tetragonal ordered K₀.₅Na₀.₅LiS in P4mm, Sr-for-K substitution (Sr_K), 1 of 4 replaced / DFT-HSE06 (remark: doubtful: it includes the strain energy of another functional's geometry) / energy of substitution 0.65 eV
c-Zr₃N₄ in I4̄3d, Sn-for-Zr substitution (Sn_Zr), 1 of 12 replaced / DFT-r2SCAN / energy of substitution 5.79 eV